Simulation summary

Sr6SnGeO2 (Fm-3m) / HSE06 (remark: doubtful: the cell and its end members may not have kept one structure) / energy of mixing from Sr3SnO and Sr3GeO in the Pm-3m structure 3.528 meV/atom